{"formula": "Cl at the Σ5 (210)[001] symmetric tilt grain boundary in bcc W", "case": "1.11 solute atoms per nm²", "xc": "RPBE", "remark": "the same calculation in r2SCAN missed its lab check", "minimum segregation energy over all sites, relative to the most stable bulk W site (negative if bound) [eV]": -2.92}
{"formula": "gas-phase ligand metathesis Al(N(CH3)2)3 + Si2H6 → AlH(N(CH3)2)2 + CH3N(CH3)SiH2SiH3", "xc": "transition-state theory with Eckart tunneling on PBE0-D3(BJ)//ωB97X-D3(BJ)", "remark": "not checked against measurements", "log10 of the high-pressure-limit rate constant (cm³ molecule⁻¹ s⁻¹) at 100 °C": -16.5, "log10 of the high-pressure-limit rate constant (cm³ molecule⁻¹ s⁻¹) at 200 °C": -16.2, "log10 of the high-pressure-limit rate constant (cm³ molecule⁻¹ s⁻¹) at 300 °C": -16.0, "log10 of the high-pressure-limit rate constant (cm³ molecule⁻¹ s⁻¹) at 400 °C": -15.8}
{"formula": "reaction Ru(cymene)(tmm)* → Ru(cyclo[C(CH(CH3)2)CHCHC(CH2)CHCH])(tmm)* + H* on Ru(0001) precovered with 7.5 NH per nm²", "case": "1.59 nm² cell, cymene: p-cymene, tmm: trimethylenemethane", "xc": "RPBE//rev-vdW-DF2", "remark": "the layer has a lower arrangement that the search missed; any barrier to entering the layer is left out", "E_TS − E(gas-phase reactant) [eV]": 2.98}
{"formula": "MgZnO2(Pmc21):Sb_Zn 12.5%, 2.6×10²¹ cm⁻³", "case": "ordered alloy, periodic neutral dopants, undoped r2SCAN lattice parameters, site sym. m, w/o SOC", "xc": "LAK on r2SCAN geometries", "remark": "not checked against measurements; the host is distorted throughout the cell; another form is close in energy, and other methods may prefer it", "calculated mean energy of the minority-spin Sb s level in the gap (above the valence band edge) [eV]": 1.36, "calculated bottom of the minority-spin Sb s level in the gap (above the valence band edge) [eV]": 1.06, "calculated top of the minority-spin Sb s level in the gap (above the valence band edge) [eV]": 1.47, "filling of the minority-spin Sb s level in the gap [%]": 100, "share on Sb of the minority-spin Sb s level in the gap [%]": 29}
{"formula": "ferroelectric orthorhombic hafnium(IV) oxide", "case": "indium on the hafnium site, charge +1, spin 1, about C1 symmetry, nucleus: Hf with 7 O at 2.04 to 2.21 Å, 2.18 Å from the atom with the most spin", "xc": "PBEsol on HSE06 geometries", "remark": "a lower, rearranged state exists; the electron may be partly the host's own", "net unpaired spin inside the atomic Voronoi polyhedron [electrons]": -0.011}
{"formula": "magnesium aluminium oxide (MgAl2O4)", "sg": "Fd-3m, No. 227", "case": "spinel, shear system (111)[1-10], other stress components relaxed", "xc": "DFT-PBEsol", "remark": "past the first instability in r2SCAN", "Cauchy shear stress τ under 28% shear deformation [GPa]": 12.9, "Cauchy shear stress τ under 31.5% shear deformation [GPa]": 14.5, "Cauchy shear stress τ under 35% shear deformation [GPa]": 16.2, "Cauchy shear stress τ under 38.5% shear deformation [GPa]": 17.4, "Cauchy shear stress τ under 42% shear deformation [GPa]": 17.7, "Cauchy shear stress τ under 43.8% shear deformation [GPa]": 17.5}
{"formula": "Si4O5N2/Si(001)", "case": "Si dangling bond (backed by three Si, a centre of the Pb family) with B in place of the Si near the interface, at a depth of 0.9 Å in the Si from interface 1", "xc": "HISS", "remark": "one site in one model; not checked against measurements", "passivation reaction energy (negative if exothermic) exchanging atoms with α-rhombohedral B and Si (Fermi level at mid-gap of Si) [eV]": 0.57}
{"formula": "a-InGaZnO (In:Ga:Zn = 1:3:6)", "case": "Zn atom (bonded to 4 O; 2.02 Å from the defect) at an O vacancy holding one H (charge +1; as H on metal; the missing O was bonded to 1 Ga and 3 Zn; nearest metals Ga at 1.7 Å, Zn at 2.0 Å, Zn at 2.1 Å, Zn at 2.6 Å and Zn at 3.4 Å)", "xc": "LAK on r2SCAN geometries", "remark": "such values missed their lab check; a learned potential made the glass", "nuclear quadrupole coupling constant C_Q of ⁶⁷Zn [MHz]": 34.0}